Computed values

Calculations on gaseous VCl (name: vanadium monochloride) with ωB97M-V//ωB97X-D3(BJ) (remark: not checked against measurements) yield an adiabatic ionisation potential (AIP) of 7.39 eV, an electron affinity at the fixed neutral geometry of 1.12 eV, an electron affinity E(optimized neutral) − E(optimized anion) of 1.17 eV and an anion VDE of 1.22 eV.

Calculations on gaseous IrF3(NH2) (name: amidotrifluoroiridium) with B2GP-PLYP-D3(BJ)//ωB97X-D3(BJ) (remark: not checked against measurements; a ground state's spin is unsure) yield an adiabatic ionisation potential (AIP) of 10.44 eV.

With ωB97M-V//ωB97X-D3(BJ), we obtain for gaseous CH3C(CH2)(CH3)C(O)OH (remark: not checked against measurements) an adiabatic IP (cation undergoes rearrangement) of 6.62 eV.

With ωB97M-V//ωB97X-D3(BJ), we obtain for gaseous SiF2(OCH2CF3) (name: difluoro(2,2,2-trifluoroethoxo)silicon) (remark: not checked against measurements) an adiabatic IP (cation undergoes rearrangement) of 6.44 eV.

Calculations on gaseous CFI2 (name: fluorodiiodomethyl radical) with CCSD(T)//ωB97X-D3(BJ) yield an adiabatic ionisation potential (AIP) of 7.65 eV.

Calculations on gaseous Mn(MeCp)(CO)3 (name: tricarbonyl(methylcyclopentadienyl)manganese) with ωB97M-V//ωB97X-D3(BJ) (remark: the double hybrid and the other functionals disagree) yield an adiabatic ionisation potential (AIP) of 7.25 eV.

Calculations on gaseous BiMe (name: methylbismuth) with CCSD(T)//ωB97X-D3(BJ) yield an adiabatic ionisation potential (AIP) of 7.46 eV.

Calculations on gaseous NiCl2 (name: nickel dichloride) with B2GP-PLYP-D3(BJ)//ωB97X-D3(BJ) (remark: not checked against measurements; a ground state's spin is unsure) yield an adiabatic ionisation potential (AIP) of 11.43 eV.

With r2SCAN-D4//ωB97X-D3(BJ), we obtain for gaseous Si(SiH3)F2 (name: difluoro(silyl)silicon) an adiabatic ionisation potential (AIP) of 7.62 eV.

With ωB97M-V//ωB97X-D3(BJ), we obtain for gaseous BCl2BCl (remark: not checked against measurements) an adiabatic ionisation potential (AIP) of 7.52 eV.

With CCSD(T)//ωB97X-D3(BJ), we obtain for gaseous AlClBr (name: bromochloroaluminium) an adiabatic ionisation potential (AIP) of 7.68 eV.

Calculations on gaseous Zr(NMe2)2 (name: bis(dimethylamido)zirconium) with B2GP-PLYP-D3(BJ)//ωB97X-D3(BJ) (remark: not checked against measurements; a ground state's spin is unsure) yield an adiabatic ionisation potential (AIP) of 5.33 eV.

Calculations on gaseous GeH3Cl (name: chlorogermane) with PBE0-D3(BJ)//ωB97X-D3(BJ) (remark: not checked against measurements) yield an adiabatic ionisation potential (AIP) of 10.82 eV, an electron affinity E(optimized neutral) − E(optimized anion) of 0.21 eV and an anion VDE of 2.16 eV.

With B2GP-PLYP-D3(BJ)//ωB97X-D3(BJ), we obtain for gaseous NH (name: imidogen) (remark: a ground state's spin is unsure) an adiabatic ionisation potential (AIP) of 13.52 eV.

Calculations on gaseous AuF2 (name: gold difluoride) with ωB97M-V//ωB97X-D3(BJ) (remark: not checked against measurements) yield an adiabatic ionisation potential (AIP) of 12.05 eV, an electron affinity at the fixed neutral geometry of 4.07 eV and an anion VDE of 4.45 eV.

With CCSD(T)//ωB97X-D3(BJ), we obtain for gaseous NH2 (name: amino radical) an adiabatic ionisation potential (AIP) of 11.13 eV.